Simulation summary

compound, system, functional, remark, result
tetragonal (P42/nmc) HfO2 with Y on 6.25% of the cation sites and compensating vacancies on 1.56% of the O sites, "clamped to the polar phase's (111) plane at -3% biaxial strain, in its own lowest orientation, one quasi-random Hf30Y2O63 cell", LDA, "not checked against measurements; the tetragonal cell is distorted, and is tetragonal only on average", shortest edge of the pseudocubic cell 5.060 Å; middle edge of the pseudocubic cell 5.078 Å; longest edge of the pseudocubic cell 5.190 Å
non-crystalline Si₃N₄ with 4.3 surface NH₂ and 4.3 surface NH per square nanometer, "reaction butanal → C4H8O* (in which the surface's Si-N bond parts), 1.16 nm² of surface per supercell", r2SCAN+rVV10, this method missed its lab check on barriers; its edge-sharing tetrahedra may be unusually reactive; one patch of a glass that a learned potential made; the slab has a lower form, activation barrier (from the adsorbed state) 0.79 eV; transition-state energy (relative to the separated reactants) 0.08 eV
reaction Rh(acac)3(g) + AlI3(g) + 12 H2(g) → RhAl(s) + 15/2 C2H4(g) + 6 H2O(g) + 3 HI(g), acac: acetylacetonate, optB88-vdW//rev-vdW-DF2, "this method missed its lab check, putting depositions too far uphill", electronic reaction energy 2.04 eV; reaction free energy with each gas at 1 bar (200 °C) -0.17 eV; reaction free energy with each gas at 1 bar (300 °C) -0.87 eV; reaction free energy with each gas at 1 bar (400 °C) -1.52 eV
Ta(CH3O)2 adsorbed on N-terminated ε-TaN(10-11), -, optB88-vdW//rev-vdW-DF2, the same calculation in rev-vdW-DF2 missed its lab check, "formation energy (against Ta(s), CH4(g), H2O(g) and H2(g)) -1.43 eV"